Calculated properties

Si dangling bond (backed by two O and one Si) with added Br near the interface of SiO2 on Si0.75Ge0.25(110) strained to Si, distance from interface 1 into the amorphous SiO2: 1.4 Å by HISS (remark: one site in one model; the site was built around H, so may be tight; a lower structure may be missing; not checked against measurements) → binding energy (positive if bound) relative to a free Br atom (charge 0 before and after) 3.23 eV, binding energy (positive if bound) relative to a free Br atom (Fermi level at the VBM of Si0.75Ge0.25) 2.74 eV, binding energy (positive if bound) relative to a free Br atom (Fermi level at mid-gap of Si0.75Ge0.25) 3.23 eV, binding energy (positive if bound) relative to a free Br atom (Fermi level at the CBM of Si0.75Ge0.25) 3.23 eV